DFT results

Calculations on rhombohedral NaSc3S4 (0001) (R-3m) with DFT-r2SCAN yield a work function of 1.68 eV.
Calculations on Ba2SnSbO6 (P4/mmm) with r2SCAN+rVV10 yield a formation energy of -2.40 eV/atom.